First-principles data

bilayer of α-In2Se3-type Al2Se3 (fourfold side down) sliding from AbBcA BaAcB to AbBcA CbBaC stacking, anion positions in capital letters, lowest atomic plane first / LDA (remark: not checked against measurements; rough, as the gap is nearly or fully closed; a change to the β form may be easier than sliding) / sliding barrier (out of AbBcA BaAcB stacking): 15.05 meV per unit cell / sliding barrier per area (out of AbBcA BaAcB stacking): 1.262 meV/Å² / sliding barrier (out of AbBcA CbBaC stacking): 12.28 meV per unit cell
bilayer of α-In2Se3-type Al2Te3 (fourfold side down) sliding from AbBcA BcCaB to AbBcA CaAbC stacking, anion positions in capital letters, lowest atomic plane first / optB86b-vdW (remark: not checked against measurements; rough, as the gap is nearly or fully closed; sensitive to the choice of valence shells; a change to the β form may be easier than sliding) / sliding barrier (out of AbBcA BcCaB stacking): 25.48 meV per unit cell / sliding barrier per area (out of AbBcA BcCaB stacking): 1.759 meV/Å² / sliding barrier (out of AbBcA CaAbC stacking): 16.64 meV per unit cell
0°-aligned MoS$_2$ bilayer undergoing interlayer slip from AbA-BcB to AbA-CaC stacking, under a normal load of 2 GPa, stacking sequence read from the bottom, uppercase = anion / rev-vdW-DF2 (remark: not checked against measurements; this method probably binds layers somewhat too strongly) / sliding energy barrier: 28.26 meV per unit cell / sliding energy barrier per unit area: 3.262 meV/Å²
CdI$_2$-type ZnCl$_2$ antiparallel bilayer on the sliding pathway from AbC AcB to AbC BaC, anion positions in capital letters, lowest atomic plane first / r²SCAN+rVV10 (remark: not checked against measurements; rough, as the fitted sliding curve is poor) / sliding energy barrier: 9.96 meV per unit cell / sliding energy barrier per unit area: 0.924 meV/Å²